Within r2SCAN meta-GGA, O_i near the a-Al2O3/a-InGaZn4O7 interface (distance to interface 2 = 5.4 Å, in a-Al2O3, CN(O) = 1 at q = +2, CN(Al) = 4 at q = -2) (remark: one site in one model; the glass itself may hold the carrier; the defect moves or rebonds away from this site; not converged with the cell's size; its depth differs with its charge; the same calculation in HSE06 missed its lab check) is found to have a (0/-2) charge transition level above the a-InGaZn4O7 VBM of 0.95 eV.